crystal	functional	computed E_gap [eV]
Heusler NbCo2Al	HSE06	0.00